With PBEsol ΔSCF on r²SCAN+rVV10 geometries, we obtain for a C atom (in C5H13O2Si; bonded to 2 H, C and Si) of the adsorbed product of the step O-H* + Si(nPr)(OMe)3 → O-Si(nPr)(OMe)2* + MeOH on hydroxylated ($\bar{1}$11) surface of monoclinic HfO$_{2}$ with 2.3 terminal and 2.3 bridging OH groups per nm² (coverage 0.76 per nm²) (remark: not checked against measurements; the product may have lower forms) a core-level C 1s binding-energy shift (relative to C bonded to 2 H, C and Si in gaseous Si(nPr)(OMe)3) of -0.99 eV.